According to RPBE ΔSCF on r²SCAN+rVV10 geometries, a surface W atom (bonded to 10 W, and to Cl of the adsorbate; level with the adsorbate-free surface's top heavy atom; one of 2 alike) beside reacted HCl (split into Cl (on W) and H (on W)) on clean W(110) surface (coverage 0.88 per nm²) (remark: its lab check passed, but had no case like this; other products may be lower) has a core-level W 4f7/2 binding energy (from the Fermi level, calibrated to one measured line) of 31.24 eV and a core-level W 4f7/2 binding-energy shift (relative to the substrate's own line) of -0.15 eV.